First-principles data

Calculations on a Ga dopant on a Ge site (next to 1 Ge and 3 Si) in ordered Sn<sub>0.125</sub>Ge<sub>0.25</sub>Si<sub>0.625</sub> [P3m1] (1 in 8) with TPSS (remark: doubtful: it includes the strain energy of another functional's geometry) yield a substitution energy of -0.1 eV.
With CHGNet 0.3.0 (machine-learned potential), we obtain for the (110) facet of bcc elemental tantalum (11.7 Å film) a specific surface energy of 1.9 J/m². When Ta (Im-3m) is measured, the mean surface energy is 2.5 J/m² (solid-vapor, at the melting point).